r²SCAN with HSE06 band edges gives Ba-site K in Ba$_3$ZnON$_2$ (P4/mmm) (1a site at x = 0, y = 0, z = 0, growth conditions giving the lowest defect formation energy) a midgap formation energy of 1.19 eV.
hybrid DFT (HSE06) gives the (110) surface of YAgW2O8 (C2/m) (ending in O over O and YAgO2, from the bulk band edges) a conduction band minimum below the vacuum level of 2.94 eV.
r²SCAN with HSE06 band edges predicts that N on O's site in SrSnO3 (Cmcm) (site 8f at 0 0.37 0.55) (remark: further charges may be stable) has a luminescence band width at 300 K for capture of a hole by the defect with charge -1 of 0.58 eV.
r²SCAN+rVV10 with HSE06 band edges gives an In-on-Al antisite in ordered In$_{0.2}$Al$_{0.8}$Sb (Imm2) (defect at 4d (0, 0.2, 0.0), synthesis conditions under which it forms most readily) a formation energy in the 0 charge state with the Fermi level at the valence band maximum of 0.00 eV.
DFT (r2SCAN) gives the ordered Hf$_{0.75}$Ti$_{0.25}$Si(0 1 2) surface (Pm) (terminated by Si over Si and HfTi and, on the other side, terminated by 2 Si over 2 Hf) a surface energy averaged over both terminations of 1.58 J m-2 and a mean tensile surface stress averaged over in-plane directions of 2.1 N/m.
r²SCAN+rVV10 gives the DySBr(0 0 1) surface (Pmmn) (terminated by Br over Dy) a surface energy γ of 0.11 J m-2.
DFT (r2SCAN) predicts that a neutral Ge vacancy in La$_3$Pd$_4$Ge$_4$ (Immm) (Wyckoff position 4i (0, 0, 0.45), Ge-rich limit) has a ΔE$_f$ of 2.27 eV.
r²SCAN with HSE06 band edges gives Al on Hf's site in Hf3O3N2 (Cmcm) (site 4c at 0 0.19 0.25) (remark: further charges may be stable) an emission FWHM at 300 K for electron capture in charge state 0 of 0.60 eV.
hybrid DFT (HSE06) gives N on Te's site in Zn8TeSe7 (F-43m) an acceptor ionization energy (0/-) of 0.10 eV and a (0/-) thermodynamic transition level below the conduction band edge of 2.02 eV.
DFT (r2SCAN) gives the Fe$_3$NiAl$_4$(1 0 4) surface (P4/mmm) (terminated by Fe$_3$NiAl$_4$ over Fe$_3$NiAl$_4$) a scalar surface stress ½ Tr f (positive if tensile) of 2.8 N/m.
DFT (r2SCAN) gives the Na$_5$CoO$_2$S(1 0 0) surface (P4/mmm) (terminated by Na$_2$S over Na$_3$CoO$_2$, from the bulk band edges) an IP of 2.55 eV.
r²SCAN+rVV10 with HSE06 band edges gives Pt-site Ni in PtOF$_2$ (Pca2$_1$) (at the chemical potentials of the host's decomposition phases) (remark: further charges may be stable) a formation energy in the 0 charge state with the Fermi level at the valence band maximum of 3.28 eV, a formation energy in the -1 charge state with the Fermi level at the valence band maximum of 4.36 eV and a formation energy in the -2 charge state with the Fermi level at the valence band maximum of 6.57 eV.